Computed values

## Ta3WTi2C6 in P-3m1, trigonal, +0.5% [11-20] uniaxial strain
r²SCAN+rVV10 results
volume: 10.6 Å3/atom

## La2Ir3CdSi4 in P-4m2, tetragonal, pressurized to 1.5 GPa
BEEF-vdW results
volume: 18.7 Å3/atom

## Fe2ZrGa2 in I4/mmm, tetragonal
PET-OMat-S (machine-learned potential) results
volume: 15.4 Å3/atom

## LuScSb in I4/mmm, tetragonal
DFT (PBEsol) results
volume: 23.8 Å3/atom

## ZnGeTe in P3m1
r²SCAN+rVV10 results
volume: 22.2 Å3/atom

## BaHfBi2O8 in C2/m, monoclinic
DFT (r2SCAN) results
volume: 15.9 Å3/atom

## Sr2Sn2Bi in Cmmm, orthorhombic
MACE-MPA-0 (machine-learned potential) results
volume: 34.2 Å3/atom

## cubic SrTaO3, biaxially strained by +1.5% in the (110) plane
AM05 results
volume: 13.2 Å3/atom